Calculated properties

LAK run on orthorhombic CdBe₃S₃Se (Amm2) finished: V/N = 18.3 Å³ per atom